HSE predicts that interstitial H (charge 0; as H on metal; nearest metals Zn at 1.7 Å, Zn at 1.7 Å, Zn at 2.4 Å, Zn at 2.5 Å and Zn at 2.9 Å) in amorphous In-Zn oxide (In:Zn = 1:5) (remark: not checked against measurements; a learned potential made the glass; the structure isn't a minimum in HSE06) has a formation energy of this charge state above the mean of its two neighbours, positive if never stable, hydride only at -1 of 2.02 eV.
HSE predicts that an Al–F defect pair (AlTi–FO) in rutile titanium dioxide (charge -1, spin 1/2, about C1 symmetry, nucleus: Ti with 6 O at 1.88 to 2.06 Å, 2.89 Å from the atom with the most spin) (remark: not checked against measurements) has a ⁴⁷Ti quadrupolar coupling constant of 15.9 MHz and a quadrupolar asymmetry parameter η$_{Q}$ of 0.22.
harmonic transition-state theory on RPBE//rev-vdW-DF2 gives the surface step MoCl$_{5}$* + SiI$_{3}$* → MoCl$_{4}$* + SiClI$_{3}$* at Si-terminated MoSi$_{2}$(10$\bar{1}$1) in its hexagonal phase (remark: the surface itself rearranges; an adsorbate has partly split; the path may rise further; a much lower path may exist; only an estimate, as no saddle converged) a log10 of the site-normalized forward rate constant in s⁻¹ at unit coverages, 200 °C of 0.0, a log10 of the site-normalized forward rate constant in s⁻¹ at unit coverages, 300 °C of 2.3 and a log10 of the site-normalized forward rate constant in s⁻¹ at unit coverages, 400 °C of 3.9.
transition-state theory with Eckart tunneling on ωB97M-V//ωB97X-D3(BJ) predicts that the gas-phase reaction Si(CH$_{3}$)$_{2}$(N(CH$_{3}$)$_{2}$)(NH$_{2}$) + NH$_{3}$ → Si(CH$_{3}$)(N(CH$_{3}$)$_{2}$)(NH$_{2}$)$_{2}$ + CH$_{4}$ (remark: this method missed its lab check on rates) has a decadic logarithm of the fraction of reactive collisions in the infinite-pressure limit at 100 °C of -32.6, a decadic logarithm of the fraction of reactive collisions in the infinite-pressure limit at 200 °C of -26.9, a decadic logarithm of the fraction of reactive collisions in the infinite-pressure limit at 300 °C of -23.1 and a decadic logarithm of the fraction of reactive collisions in the infinite-pressure limit at 400 °C of -20.4.
r²SCAN+rVV10 predicts that SiF$_{4}$/α-cristobalite SiO$_{2}$(101) with 4.9 F nm⁻² (associative (non-dissociative) adsorption at 0.61 nm⁻²) (remark: not checked against measurements) has an adsorption energy, defined as E(adsorbate/surface) − E(surface) − E(free adsorbate) of -0.32 eV.
r²SCAN+rVV10 predicts that the etch step *Ga + *NH2 + HF(g) + HF(g) → *Ga-F + HF(g) + NH3(g) (HF turning NH2 into NH3, with a second HF as the proton's relay) on GaN(10$\bar{1}$0) passivated with a single NH$_{2}$ on every outermost Ga and a single H on every outermost N (lateral cell size: 0.99 nm²) has an energy of the highest occupied state of the initial slab, referenced to vacuum of -5.09 eV, a pre-reaction lowest unoccupied energy level of the slab with respect to vacuum of -2.53 eV, a slab HOMO energy vs. vacuum after reaction, with any gas-phase product removed of -5.39 eV and a position of the slab's lowest empty electronic level after the step and loss of any gaseous product (vacuum level set to zero) of -2.83 eV.
HSE gives a Mn dopant on an Al site (MnAl) in Al$_{4}$Sb$_{3}$As [P$\bar{4}$3m] (ordered alloy) (remark: this method missed its lab check) a highest stable charge state of 0.00 e and a lowest value of q among the stable charge states of -1 e.
transition-state theory on HSE06-D3(BJ)//r²SCAN+rVV10 predicts that the reaction Si-H* + AlH3(NMe3) → Si-AlH2(NMe3)* + H2 (ligand exchange on a hydrogen-ended surface) on 2×1-reconstructed Si(100) surface with each dimer atom capped by a single hydrogen atom (computational cell spanning 1.18 nm^2) (remark: not checked against measurements) has a common logarithm of the rate coefficient in s⁻¹ for reaction from the adsorbed state at T = 100 °C of -3.1, a common logarithm of the rate coefficient in s⁻¹ for reaction from the adsorbed state at T = 200 °C of 0.2, a common logarithm of the rate coefficient in s⁻¹ for reaction from the adsorbed state at T = 300 °C of 2.4 and a common logarithm of the rate coefficient in s⁻¹ for reaction from the adsorbed state at T = 400 °C of 4.0.
r²SCAN predicts that a Ga atom (bonded to 5 O; 3.94 Å from the defect) at an O vacancy (charge 0; the missing O was bonded to 3 Ga; nearest metals Ga at 1.6 Å, Ga at 2.0 Å, Ga at 2.1 Å, In at 3.3 Å and Ga at 3.4 Å) in amorphous In-Ga oxide (In:Ga = 1:2) (remark: not checked against measurements; a learned potential made the glass; includes a lasting rearrangement of the glass; with the core hole its sign may differ) has an initial-state contribution to the Ga 1s binding energy shift from the average over Ga atoms in the defect-free film of 0.05 eV and an initial-state gallium 1s core-electron binding energy minus that of the same atom without the defect of 0.21 eV.
transition-state theory with Eckart tunneling on ωB97M-V//ωB97X-D3(BJ) predicts that the gas-phase protolysis GeCl4 + HN(CH3)2 → GeCl3N(CH3)2 + HCl (remark: this method missed its lab check on rates) has a decadic logarithm of the fraction of reactive collisions in the infinite-pressure limit at 100 °C of -9.0, a decadic logarithm of the fraction of reactive collisions in the infinite-pressure limit at 200 °C of -8.3, a decadic logarithm of the fraction of reactive collisions in the infinite-pressure limit at 300 °C of -7.8 and a decadic logarithm of the fraction of reactive collisions in the infinite-pressure limit at 400 °C of -7.5.
PBEsol on r²SCAN geometries predicts that the Zr interstitial (Zr$_{\mathrm{i}}$) in tungsten mononitride (WN) [Pm$\bar{3}$m] (remark: not checked against measurements) has an E$_{sol}$(Zr) vs. bulk Zr of -1.61 eV.
HSE06+D3(BJ) predicts that interstitial H near the interface of amorphous SiO2 on monolayer MoS2 (0.4 Å into the monolayer MoS2 from interface 1, bonded to 1 O at charge +1, bonded to 1 S at charge -1) (remark: one site in one model; includes a wider rearrangement of the stack; its depth differs with its charge; this method missed its lab check; includes rebonding) has a vertical charge transition level (0 → +1, at the charge-0 geometry) above the valence band edge of monolayer MoS$_{2}$ of 0.65 eV, a relaxation energy after the vertical transition from charge 0 to +1 of 1.10 eV and a mass-weighted displacement ΔQ between charge states +1 and 0 of 3.5 amu^½ Å.
HSE gives an As dangling bond (backed by two Ga and one As) with S in place of the As near the interface of Al2O3 on As-terminated GaAs(001) (1.2 Å inside GaAs from interface 2, where its bottom As-terminated (001) surface meets Al$_{2}$O$_{3}$) (remark: one site in one model; not checked against measurements) a passivation reaction energy (negative if exothermic) exchanging atoms with orthorhombic S8 and grey As (Fermi level at mid-gap of GaAs) of -0.21 eV.
r²SCAN gives a Ga atom (neighbours O at 1.79, 1.83, 1.86 and 1.94 Å; nearest metal Ga at 2.89 Å; 1.94 Å from the defect) at an O vacancy (charge +2; the missing O was bonded to 3 Ga; nearest metals Ga at 1.9 Å, Ga at 2.1 Å, Ga at 2.4 Å, Ga at 3.5 Å and Ga at 3.5 Å) in amorphous form of Ga$_{2}$O$_{3}$ (remark: such values missed their lab check; a learned potential made the glass) a ⁷¹Ga QCC (C_Q) of 24.6 MHz and a η$_{Q}$ of 0.52.
r²SCAN+rVV10 gives the etch step (*Ge)GeCl3 + Cl2(g) → *GeCl + GeCl4(g) (Cl2 breaking the last Ge-Ge back bond; once the site has reacted with 2 HCl) on (111)-oriented germanium in which every top surface atom carries one H atom (lateral cell size: 1.25 nm²) (remark: may include the relief of strain in an etched pit) a length of the newly formed Ge–Cl bond in the product of 2.26 Å.
RPBE//rev-vdW-DF2 predicts that the reaction TaCp2(NH)* → TaCp2* + NH* on N-terminated ε-TaN(10-11) (remark: this method puts whole depositions too far uphill) has a Δ$_{r}$E for separately adsorbed species of -0.59 eV.
r²SCAN+rVV10 gives the reaction Fe* + 2 HCl(g) + NH3(g) → FeCl2(NH3)(g) + H2(g) at the added Fe atom (originally bonded to 4 Fe) on Fe(110) with one atom added on the surface (in-plane supercell area: 1.44 nm2) (remark: not checked against measurements) a ΔE$_{overall}$ per atom removed of -1.31 eV.
r²SCAN+rVV10 on rev-vdW-DF2 geometries gives an ordered monolayer of the phosphonic acid C18H39O3P (R-PO(OH)2 → RPO3H* + ½ H2, R = octadecyl) on unfunctionalized RuAl(110) (areal density 3.19 nm⁻², 2-molecule supercell) (remark: this kind of calculation missed its lab check; r2SCAN+rVV10's magnetism here may be an artefact; such changes were mostly too negative) a work-function modification Δϕ due to the coating of -1.59 eV.
rev-vdW-DF2 gives the band of the O-H stretch of hydrogen-bonded OH bonded to two Al (3 modes per cell) at the reacting site after the step O-H* + SiCl4 → O-SiCl3* + HCl on hydroxylated alpha-Al$_{2}$O$_{3}$ (0001) carrying 15.3 × 10¹⁴ bridging OH/cm² (slab model with a cell area of 1.4 nm²) (remark: not checked against measurements; the product may have lower forms) an IR intensity per cell with the field normal to the surface of 280 km/mol.
r²SCAN gives H at an interstitial site in amorphous Ga-Zn oxide (Ga:Zn = 1:1 at. ratio) (charge state +1, H forms a hydroxyl on an O with three Zn neighbours (1.94, 2.08, 2.20 Å), nearest other O 2.42 Å from H) (remark: a learned potential made the glass; this method's wavenumbers just missed their lab check) a harmonic O-H stretching frequency of 3688 cm⁻¹, a R_O-H of 0.968 Å and a net atomic charge of H from Bader analysis of 0.57 e.
PBEsol on HSE06 geometries gives interstitial C (charge -1; spin moment 1 μB; 0.9 Å into the 4H-SiC from the interface; nearest its centre are C at 0.0 Å, C at 1.5 Å and C at 1.6 Å) in a stack of SiO2 on 4H-SiC(1-100) (remark: atoms' shifts narrowly missed their lab check; one small model of the interface; includes a wider rearrangement of the stack; atoms move off their sites) an initial-state shift in the 1s binding energy of one carbon atom caused by the defect centered 1.5 Å away of -1.70 eV, a defect-induced ΔE$_{B}$(C 1s) (initial state, one atom 1.6 Å from the defect center, lower of 2 distinct values there) of 0.19 eV, a change in C 1s binding energy on introducing the defect (initial-state model, single atom, higher in value of 2 kinds of site 1.6 Å from the defect centre) of 0.32 eV, an initial-state shift in the 2p binding energy of one silicon atom caused by the defect centered 2.4 Å away of -0.53 eV, an initial-state shift in the 2p binding energy of one silicon atom caused by the defect centered 2.5 Å away of -0.51 eV and an initial-state shift in the 1s binding energy of one oxygen atom caused by the defect centered 2.6 Å away of -1.13 eV.
B2GP-PLYP-D3(BJ)//ωB97X-D3(BJ) predicts that the gas-phase DEA reaction MoCl$_{5}$(NiPr$_{2}$) + e⁻ → MoCl$_{4}$(NiPr$_{2}$) + Cl⁻ (remark: not checked against measurements; spin-contaminated) has a thermodynamic energy threshold E$_{thr}$ at 0 K of -2.56 eV.
r²SCAN predicts that B grain-boundary diffusion in fcc Cu along the Σ5 (210)[001] symmetric tilt boundary (remark: this method missed its lab check; may depend on the cell's width) has a Q along [1$\bar{2}$0] (formation + migration) of 1.45 eV, a minimum activation energy over directions, referenced to bulk diffusion of 0.06 eV and an activation energy of the triple product sδD_gb minus that of bulk diffusion (easiest direction) of -1.55 eV.
r²SCAN molecular dynamics gives the recoil ejection of H from the surface of aminated monoclinic HfO$_{2}$(001) with 3.8 bridging NH$_{2}$ and 3.8 bridging OH per nm² (H knocked outward at 0° to the surface normal, starting 1.39 Å below the highest atom, 1 H-O bond to the substrate, 1.06 nm² supercell at 0 K) (remark: not checked against measurements; from the kinematics of one elastic head-on hit from behind, so not a sputtering threshold) a minimum He ion energy needed to transfer the threshold recoil energy of 9.09 eV, a minimum Ne ion energy needed to transfer the threshold recoil energy of 32.3 eV, a minimum Ar ion energy needed to transfer the threshold recoil energy of 60.9 eV, a minimum Kr ion energy needed to transfer the threshold recoil energy of 124 eV, a minimum Xe ion energy needed to transfer the threshold recoil energy of 193 eV and an electron beam energy at the knock-on threshold of 2.68 keV.
LAK on r²SCAN geometries gives an In atom (bonded to 6 O; 2.92 Å from the defect) at two interstitial H from a split H2 (charge 0; as one H on metal and a hydroxyl; the metals nearest to either H are In at 1.8 Å, In at 2.6 Å, In at 2.6 Å, In at 2.6 Å and In at 2.7 Å) in a-InGaZnO (In:Ga:Zn = 4:1:1) (remark: such values missed their lab check, which had only other elements; a learned potential made the glass) a nuclear quadrupole interaction constant C_Q(¹¹⁵In) of -181 MHz.
r²SCAN ΔSCF on HSE06 geometries predicts that a Ga atom (bonded to 4 N at 1.85 to 1.99 Å; 2.5 Å from the defect's centre; 1.6 Å into the GaN from the interface at the N face (000-1) of GaN) at a Si dangling bond (backed by three N) (charge +1; 0.6 Å into the amorphous Si3N4 from the interface at the N face (000-1) of GaN) in a stack of Si$_{3}$N$_{4}$ on polar-face GaN (remark: atoms' shifts narrowly missed their lab check; one small model of the interface) has a Ga 2p XPS peak shift towards higher binding energy from the mean peak position inside defect-free GaN of 0.91 eV.
HSE predicts that a N–Si defect pair (NO–SiLa) in A-type lanthanum oxide (charge -1, spin 1/2, on the O site with 4 La at a mean 2.39 Å, about C1 symmetry, nucleus: La with 7 O at 2.40 to 2.91 Å, 3.81 Å from the atom with the most spin) (remark: this charge is never the stable one; the cell is far too small for this state; the isotropic part lacks core polarization) has a smallest-magnitude principal value of the ¹³⁹La hyperfine tensor of 22.0 MHz, a principal ¹³⁹La hyperfine coupling of second-largest magnitude of 23.0 MHz and an eigenvalue of the ¹³⁹La hyperfine interaction tensor with the largest absolute value of 53.6 MHz.
r²SCAN+rVV10 on r²SCAN geometries gives an extra La atom in amorphous SiO2 of low density (Fermi level at mid-gap) (remark: not checked against measurements; the glass is a bond-switching model; a higher charge may be more stable) a charge state with the lowest formation energy of 1 e.
RPBE on r²SCAN geometries gives vacancy-assisted Cu migration in rhodium silicide (RhSi) [Pnma] (substitutional on the Si site, paired with a Si vacancy, b < a < c setting) (remark: the same calculation in r2SCAN missed its lab check) a diffusion activation energy at constant vacancy concentration of 0.32 eV.
r²SCAN+rVV10 gives a surface Mo atom (bonded to 10 Mo, and to Al of the adsorbate; level with the adsorbate-free surface's top heavy atom) beside intact adsorbed AlHMe2 on pristine Mo(110) (areal coverage of 0.89 per square nanometer) (remark: partly dissociated, with a bond stretched by over 18%; at best metastable, as a reacted form is lower) a smallest bonded Mo–Mo distance of 2.63 Å, an upper end of the Mo–Mo bond-length range of 3.25 Å and a Mo(surface)-Al(adsorbate) bond distance of 2.77 Å.
ωB97M-V/SMD//B3LYP-D4 predicts that the etch reaction of GeH(OH)$_{2}$-GeH$_{3}$ with NH$_{4}$⁺/HF$_{2}$⁻ (germanium cluster model, Ge-Ge bond breaking, aqueous) (3 additional explicit water molecules, 1 M preassociated etchant, associative pathway) (remark: this method missed its lab check) has a relative electronic energy of the pre-reactive complex (separated reactants set to zero) of -50.5 kJ/mol, a relative electronic energy of TS1 (Ge–F bond forming, separated reactants = 0) of -11.8 kJ/mol, an electronic energy of the first intermediate (adduct) relative to the separated reactants of -23.5 kJ/mol, an electronic energy change from the separated reactants to the second transition state, in which the Ge–Ge bond is cleaved of 72.8 kJ/mol, an INT2 electronic energy relative to infinitely separated reactants (bond broken, new substituent on the central atom) of 62.3 kJ/mol and a TS3 electronic energy (H transfer, vs. free reactants) of 73.1 kJ/mol.
DD-RSH-CAM gives K on Zn's site in zinc-blende ZnSe [F-43m] (remark: a charge may not be stable; this method missed its lab check) a (+/0) level relative to the valence band maximum of 0.76 eV, a (+/0) level's depth below the conduction band minimum of 2.32 eV, a (0/-) level relative to the valence band maximum of 0.94 eV and a (0/-) level's depth below the conduction band minimum of 2.14 eV.